Calculated properties

According to rev-vdW-DF2, RuH(PF3)3(a) → RuH(PF3)2(a) + PF3(a), RuAl(110), Al/Ru termination (remark: this method missed its lab check; an earlier saddle may be higher) has a forward activation barrier from the adsorbed reactant of 0.28 eV. At the PBE0-D3(BJ) on r2SCAN+rVV10 geometries level, the reaction Si-H + H2S → Si-SH + H2 of one molecule with one Si-H bond in hydrogenated a-SiC containing 42 atom % H (Si40C44H60 supercell) (one representative 1.51 Å bond, attacked Si coordinated by 1 H and 3 C, leaving H by 1 Si) (remark: not checked against measurements; the glass is a bond-switching model) shows an energy of the unreacted molecule adjacent to the bond vs. the isolated molecule and guest-free glass of -0.04 eV. According to CCSD(T)//ωB97X-D3(BJ), the gas-phase oxidative addition Pt(CH2CHCH2)2 + SiH4 → PtH(CH2CHCH2)2(SiH3) (remark: the same calculation in ωB97M-V missed its lab check on activation energies; its basis overbinds saddles with such heavy atoms, so the barrier is probably too low) has a singlet TS enthalpy relative to isolated reactants (T = 298 K) of 33.1 kJ/mol. At the r2SCAN on r2SCAN+rVV10 geometries level, an N atom (in C7H12HfNO; bonded to 2 C and Hf, and to Hf of the surface) of the adsorbed product of the step O-Hf(C5H5)(NMe2)2* + H2O → O-Hf(C5H5)(NMe2)(OH)* + HNMe2 (earlier: HfCp(NMe2)3 binds at O-H and loses NMe2 as HNMe2) on hydroxylated monoclinic HfO2(001), with 7.6 bridging OH per nm² (coverage 0.95 per nm²) (remark: the product may have lower forms) shows a ground-state Bader charge of N of -1.25 e, a Bader charge on N in the core-hole state, including the charge of the hole of -1.20 e and a Bader electrons gained by the adsorbate upon core-hole creation (overestimates the charge transfer) of 0.22. At the transition-state theory with Eckart tunneling on r2SCAN-D4//ωB97X-D3(BJ) level, the gas-phase ligand exchange MoOF4 + SiCl4 → MoOClF3 + SiCl3F (remark: not checked against measurements; part of the path wasn't followed, so the barrier may be higher) shows a decadic logarithm of the reaction rate constant in cm³ per molecule per second at 100 °C in the high-pressure limit of -25.3, a decadic logarithm of the reaction rate constant in cm³ per molecule per second at 200 °C in the high-pressure limit of -23.1, a decadic logarithm of the reaction rate constant in cm³ per molecule per second at 300 °C in the high-pressure limit of -21.6 and a decadic logarithm of the reaction rate constant in cm³ per molecule per second at 400 °C in the high-pressure limit of -20.6. At the DFT-PBEsol level, the band of the scissor of SiH2 bonded to C and Ge (one mode per cell) at the reacting site after the step SiH3CH3(g) → SiH2CH3* + H* (at the two atoms of one dimer (bare Ge and bare Ge)) on bare Ge(001) slab with the (2×1) reconstruction (2.6 nm² surface cell) (remark: the product may have lower forms) shows a harmonic frequency ω of 886 cm^-1. According to CCSD(T)//ωB97X-D3(BJ), the gas-phase dissociation YCl3(NCMe) → YCl3 + MeCN (NCMe: acetonitrile) (remark: not checked against measurements) has a D_0 of 1.37 eV. According to RPBE//rev-vdW-DF2, Ru(Me-amd)2(CO)2 adsorbed on Ru(10-15) precovered with 5.9 Al per nm² (1.69 nm² cell, Me-amd: N,N'-dimethylacetamidinate) (remark: the same calculation in rev-vdW-DF2 missed its lab check on clean surfaces; an adsorbed state may be short-lived; the clean surface was searched harder than the layer; it binds differently on the clean surface) has a ΔE_ads relative to the clean surface (positive = weaker adsorption) of 0.84 eV.